According to PBEsol on HSE06 geometries, As on Ga's site next to interstitial H in zinc-blende GaAs in F-43m (charge 0, spin 1/2, about C3v symmetry, nucleus: As with 3 Ga at 2.45 to 2.46 Å and 1 As at 2.52 Å, with the most spin, mean of 3 alike) (remark: this charge is never the stable one; the isotropic part lacks core polarization; in a test radical the isotropic part was over 25% off the all-electron value) has a ⁷⁵As isotropic hfcc of 102 MHz and an axial hyperfine interaction parameter b for ⁷⁵As (where A∥ = a + 2b) of 50.7 MHz.